{"formula": "the reaction Ru(EtCp)(dmpd)* → Ru(CH3C(CH)CHC(CH2)CH3)(EtCp)* + H* on Ru(0001) precovered with 1.3 (EtCp) per nm²", "case": "1.59 nm² cell, dmpd: 2,4-dimethylpentadienyl", "xc": "rev-vdW-DF2", "remark": "the barrier may be too high, as the path starts above the reactants' lowest state", "d(C–H) at the transition state for the bond being cleaved [Å]": 1.40, "ν_imag of the transition state (magnitude, slab frozen) [cm⁻¹]": 120, "Bader charge on the adsorbate in the transition state (net) [e]": -0.56, "zero-point energy correction to the forward activation energy [eV]": -0.27}
{"formula": "the reaction CH3C(O)2CHC(C)O* + O* → CH3C(O)2CC(C)O* + OH* on Mo(110)", "xc": "rev-vdW-DF2", "d(C–H) at the transition state for the bond being cleaved [Å]": 1.64, "TS H···O distance (bond formation) [Å]": 1.14, "ν_imag of the transition state (magnitude, slab frozen) [cm⁻¹]": 1020, "Bader charge on the adsorbate in the transition state (net) [e]": -3.77, "zero-point energy correction to the forward activation energy [eV]": -0.16}
{"formula": "elementary step CH2NC(CH3)NC* + O* → CHNC(CH3)NC* + OH* on Ir(111)", "xc": "rev-vdW-DF2", "d(C–H) at the transition state for the bond being cleaved [Å]": 1.33, "TS H···O distance (bond formation) [Å]": 1.28, "ν_imag of the transition state (magnitude, slab frozen) [cm⁻¹]": 1417, "Bader charge on the adsorbate in the transition state (net) [e]": -1.09, "zero-point energy correction to the forward activation energy [eV]": -0.15}
{"formula": "surface reaction cyclo[CH2CH2CH2CHCH]* → cyclo[CH2CH2CHCHCH]* + H* over the Al-terminated (100) plane of RuAl", "xc": "rev-vdW-DF2", "d(C–H) at the transition state for the bond being cleaved [Å]": 1.84, "ν_imag of the transition state (magnitude, slab frozen) [cm⁻¹]": 498, "Bader charge on the adsorbate in the transition state (net) [e]": -1.59, "zero-point energy correction to the forward activation energy [eV]": -0.15}
{"formula": "the reaction CH3C(CH)CH3* → CH3C(C)CH3* + H* on Rh(111)", "xc": "rev-vdW-DF2", "d(C–H) at the transition state for the bond being cleaved [Å]": 1.49, "ν_imag of the transition state (magnitude, slab frozen) [cm⁻¹]": 678, "Bader charge on the adsorbate in the transition state (net) [e]": -0.20, "zero-point energy correction to the forward activation energy [eV]": -0.09}
{"formula": "decomposition of surface-bound CH3N(CH3)CHCN(CH3)CH3 to surface-bound CH3N(CH2)CHCN(CH3)CH3 and hydrogen adatom on Co(0001)", "xc": "rev-vdW-DF2", "d(C–H) at the transition state for the bond being cleaved [Å]": 1.50, "ν_imag of the transition state (magnitude, slab frozen) [cm⁻¹]": 969, "Bader charge on the adsorbate in the transition state (net) [e]": -0.66, "zero-point energy correction to the forward activation energy [eV]": -0.17}
{"formula": "CH2CCHCCH2* → CH2CCHCCH* + H* on Ni/Si-terminated NiSi(111)", "xc": "rev-vdW-DF2", "remark": "the surface itself rearranges", "d(C–H) at the transition state for the bond being cleaved [Å]": 1.66, "ν_imag of the transition state (magnitude, slab frozen) [cm⁻¹]": 883, "Bader charge on the adsorbate in the transition state (net) [e]": -3.04, "zero-point energy correction to the forward activation energy [eV]": -0.12}
{"formula": "elementary step CH3C(O)CHC(O)CH2O* + O* → CH3C(O)CHC(O)CHO* + OH* on Cu(111)", "xc": "rev-vdW-DF2", "d(C–H) at the transition state for the bond being cleaved [Å]": 1.30, "TS H···O distance (bond formation) [Å]": 1.34, "ν_imag of the transition state (magnitude, slab frozen) [cm⁻¹]": 1183, "Bader charge on the adsorbate in the transition state (net) [e]": -2.02, "zero-point energy correction to the forward activation energy [eV]": -0.16}
{"formula": "dissociation of adsorbed CH3CH(CH2)CH3 into adsorbed CH3CH(CH)CH3 and an adsorbed H atom on Al-terminated γ-TiAl(110)", "xc": "rev-vdW-DF2", "d(C–H) at the transition state for the bond being cleaved [Å]": 1.52, "ν_imag of the transition state (magnitude, slab frozen) [cm⁻¹]": 1031, "Bader charge on the adsorbate in the transition state (net) [e]": -1.50, "zero-point energy correction to the forward activation energy [eV]": -0.20}
{"formula": "elementary step C2H5* + O* → CH3CH* + OH* on Pt(111)", "xc": "rev-vdW-DF2", "d(C–H) at the transition state for the bond being cleaved [Å]": 1.33, "TS H···O distance (bond formation) [Å]": 1.25, "ν_imag of the transition state (magnitude, slab frozen) [cm⁻¹]": 1320, "Bader charge on the adsorbate in the transition state (net) [e]": -0.44, "zero-point energy correction to the forward activation energy [eV]": -0.17}
{"formula": "reaction Ta(N(CH3)2)5* → Ta(CH3NCH2)(N(CH3)2)4* + H* on Si-terminated TaSi2(10-12)", "xc": "rev-vdW-DF2", "remark": "the barrier may be too low, as DFT didn't follow the whole path", "d(C–H) at the transition state for the bond being cleaved [Å]": 1.61, "ν_imag of the transition state (magnitude, slab frozen) [cm⁻¹]": 242, "Bader charge on the adsorbate in the transition state (net) [e]": 0.09, "zero-point energy correction to the forward activation energy [eV]": -0.13}
{"formula": "C2H5* → CH3CH* + H* on the Al-terminated θ-CuAl2(001) surface", "xc": "rev-vdW-DF2", "d(C–H) at the transition state for the bond being cleaved [Å]": 1.75, "ν_imag of the transition state (magnitude, slab frozen) [cm⁻¹]": 1022, "Bader charge on the adsorbate in the transition state (net) [e]": -1.41, "zero-point energy correction to the forward activation energy [eV]": -0.18}
{"formula": "acac* → CH3C(O)CHC(CH2)O* + H* on Co/Si-terminated CoSi(100)", "case": "acac: acetylacetonate", "xc": "rev-vdW-DF2", "d(C–H) at the transition state for the bond being cleaved [Å]": 1.59, "ν_imag of the transition state (magnitude, slab frozen) [cm⁻¹]": 868, "Bader charge on the adsorbate in the transition state (net) [e]": -1.61, "zero-point energy correction to the forward activation energy [eV]": -0.11}
{"formula": "reaction Ni(Cp)* → Ni(cyclo[CCHCHCHCH])* + H* on Ni(111)", "xc": "rev-vdW-DF2", "remark": "the barrier may be too low, as DFT didn't follow the whole path", "d(C–H) at the transition state for the bond being cleaved [Å]": 1.77, "ν_imag of the transition state (magnitude, slab frozen) [cm⁻¹]": 540, "Bader charge on the adsorbate in the transition state (net) [e]": -0.28, "zero-point energy correction to the forward activation energy [eV]": -0.21}
{"formula": "dissociation of adsorbed CH3N into CH2N* and H* on Si-terminated NbSi2(10-12)", "xc": "rev-vdW-DF2", "remark": "the surface itself rearranges", "d(C–H) at the transition state for the bond being cleaved [Å]": 1.66, "ν_imag of the transition state (magnitude, slab frozen) [cm⁻¹]": 858, "Bader charge on the adsorbate in the transition state (net) [e]": -1.48, "zero-point energy correction to the forward activation energy [eV]": -0.18}
{"formula": "CH2CH* → C2H2* + H* on N/Ti-terminated TiN(100)", "xc": "rev-vdW-DF2", "d(C–H) at the transition state for the bond being cleaved [Å]": 1.53, "ν_imag of the transition state (magnitude, slab frozen) [cm⁻¹]": 783, "Bader charge on the adsorbate in the transition state (net) [e]": -0.57, "zero-point energy correction to the forward activation energy [eV]": -0.14}